* Co5Hf4Y (P4/mmm): DFT-r2SCAN volume 15.9 Å³/atom
* Mo3Nb2 (R-3m): DFT-r2SCAN volume 16.5 Å³/atom
* SnNa2MgS4 (P-42m): SOGGA volume 25.6 Å³/atom
* Ga6CoLa (P4/mmm): PET-OMat-S (machine-learned potential) volume 18.6 Å³/atom